r2SCAN predicts that As on N's site in beta-Si3N4 in P63/m (on the N site with 3 Si neighbours at a mean 1.74 Å, net spin 1 μB at charge -3 and 0 μB at charge -4) (remark: it has rearranged away from the named sites; one charge is never the lowest (negative U); an unsure charge correction; such values missed their lab check) has a Franck–Condon shift d_FC in charge state -3, from the geometry of charge state -4 of 0.89 eV, a mean number of phonons emitted (Huang–Rhys factor) on relaxing in charge state -3 from the charge -4 geometry of 34, a 1D effective phonon energy ħΩ, charge -3, -3/-4 CCD of 21 meV, a Franck–Condon shift d_FC in charge state -4, from the geometry of charge state -3 of 0.95 eV, a mean number of phonons emitted (Huang–Rhys factor) on relaxing in charge state -4 from the charge -3 geometry of 31 and a 1D effective phonon energy ħΩ, charge -4, -3/-4 CCD of 25 meV. B3LYP-D4/C-PCM gives the second transition state in the aqueous cleavage of the Si-N bond of SiF3-N(SiH3)2 (a cluster model of silicon nitride) by acid hydrolysis with H3O⁺ (3 further explicit waters, etchant at 1 mol/L, associative path; at this point: 2 H transfers) a Si-N bond distance (bond to the leaving group) of 1.722 Å and an imaginary frequency magnitude of 125 cm⁻¹. r2SCAN+rVV10 gives wurtzite AlN with Sc on 29.2% of the cation sites (stress-free, one quasi-random Al34Sc14N48 cell, lowest unconstrained path found for polarization reversal in 48 formula units) (remark: not checked against measurements) an activation barrier for ferroelectric switching of 69.9 meV per formula unit. RPBE predicts that Ta impurity at the (101̄1) symmetric tilt boundary with [12̄10] tilt axis in hexagonal close-packed Ru (one solute atom per 0.66 nm²) (remark: only its sign in r2SCAN was checked against measurements) has a ΔW_sep per solute atom (Rice-Wang), as-cleaved solute site, negative for embrittlement of 0.37 eV. harmonic transition-state theory on optB88-vdW//rev-vdW-DF2 gives hfac* + NH₃* → Hhfac* + NH₂* on Rh(211) (Hhfac: hexafluoroacetylacetone (enol), hfac: hexafluoroacetylacetonate) (remark: the same calculation in rev-vdW-DF2 missed its lab check on barriers; a lower minimum lies just before the saddle) a 200 °C forward rate constant per site at unit coverages, log10(k/s⁻¹) of 2.8, a 300 °C forward rate constant per site at unit coverages, log10(k/s⁻¹) of 4.3 and a 400 °C forward rate constant per site at unit coverages, log10(k/s⁻¹) of 5.3. transition-state theory with Eckart tunneling on r2SCAN-D4//ωB97X-D3(BJ) predicts that the bimolecular oxidative-addition reaction between IrH(CO)₃(g) and NH₃(g) producing IrH₂(NH₂)(CO)₃(g) (remark: the same calculation in ωB97M-V missed its lab check on rates; may be far slower at low pressure) has a log10(k_∞/cm³ molecule⁻¹ s⁻¹) at 100 °C of -29.0, a log10(k_∞/cm³ molecule⁻¹ s⁻¹) at 200 °C of -25.8, a log10(k_∞/cm³ molecule⁻¹ s⁻¹) at 300 °C of -23.6 and a log10(k_∞/cm³ molecule⁻¹ s⁻¹) at 400 °C of -22.0. RPBE predicts that a substitutional W impurity at the Al site (W_{Al}) in Mo₃Al in Pm3̄n, no. 223 (remark: not checked against measurements) has a formation energy relative to the most stable W site in the extreme Mo-rich limit, where a native defect has zero formation energy of 0.00 eV, a formation energy relative to the most stable W site in the extreme Al-rich limit, where a native defect has zero formation energy of 2.20 eV and a formation energy relative to the most stable W site, at the midpoint of the chemical potential range of 0.94 eV. r2SCAN ΔSCF gives an O atom (neighbours In at 2.11 Å (which has 5 O), In at 2.12 Å (5 O), In at 2.13 Å (5 O); 2.81 Å from the defect) at an O vacancy (charge 0; the missing O was bonded to 1 In, 1 Ga and 1 Zn; nearest metals Ga at 1.7 Å, Zn at 1.8 Å, In at 2.4 Å, Zn at 3.2 Å and In at 3.4 Å) in a-InGaZnO₄ (remark: not checked against measurements; a learned potential made the glass) a XPS chemical shift ΔE_b of the O 1s level relative to its mean in the defect-free film of -0.16 eV. rev-vdW-DF2 gives the reaction 4 AlH3(N(CH3)3)(g) + NiCp(NO)(g) → NiAl3(s) + AlCp(g) + 4 N(CH3)3(g) + 7/2 H2(g) + NH3(g) + H2O(g) (remark: this method missed its lab check, putting depositions too far uphill) a ΔE_rxn (electronic) of -4.06 eV, a reaction free energy ΔG(T = 200 °C, p_i = 1 bar for each gas) of -7.14 eV, a reaction free energy ΔG(T = 300 °C, p_i = 1 bar for each gas) of -7.82 eV and a reaction free energy ΔG(T = 400 °C, p_i = 1 bar for each gas) of -8.49 eV. r2SCAN+rVV10 gives the reaction SiH4(g) → SiH3* + H* (dissociative adsorption; SiH3 goes to the As atom and H to the Ga atom) at a threefold atom at the trench's edge and the dimer atom that it bears (bare Ga and bare As) on clean GaAs(001)-β2(2×4) (2.55 nm² cell) (remark: not checked against measurements) an E_ads of the unreacted molecule (negative = bound) of -0.34 eV and a reaction energy ΔE, separated reactants → product of -0.70 eV. transition-state theory on r2SCAN+rVV10 gives the reaction aniline → NHPh* + H* (by N-H scission, on the surface's metal atoms) on Mo(110), with half a layer of O in threefold hollows (2×1) (1.12 nm² cell, gas at 10 Pa) (remark: this method missed its lab check on sticking probabilities; assumes that the H is carried off) a log₁₀ of the net reaction rate per surface site (s⁻¹) at 150 °C, side reactions ignored of 1.2, a log₁₀ of the net reaction rate per surface site (s⁻¹) at 250 °C, side reactions ignored of 1.9, a log₁₀ of the net reaction rate per surface site (s⁻¹) at 350 °C, side reactions ignored of 1.5 and a log₁₀ of the net reaction rate per surface site (s⁻¹) at 450 °C, side reactions ignored of 1.2. scalar-relativistic r2SCAN predicts that the Na + Mn system (two neutral atoms in free space) (lowest electronic state found, relative to the separate atoms) (remark: not checked against measurements) has an interaction energy ΔE_int at 1.6 Å of 5.406 eV, an interaction energy ΔE_int at 1.8 Å of 2.859 eV, an interaction energy ΔE_int at 2 Å of 1.522 eV, an interaction energy ΔE_int at 2.2 Å of 0.778 eV, an interaction energy ΔE_int at 2.4 Å of 0.380 eV and an interaction energy ΔE_int at 2.6 Å of 0.041 eV.